compound & space group & case & method & lowest optical phonon at the zone centre (negative if imaginary) [cm⁻¹] \\
\hline
BrC$_{3}$N & #11 & under 1 GPa & r2SCAN+D3(BJ) & 48.30 \\